## BaSi₄O₉ (C2, monoclinic)
PBEsol results
calculated bandgap energy: 4.6 eV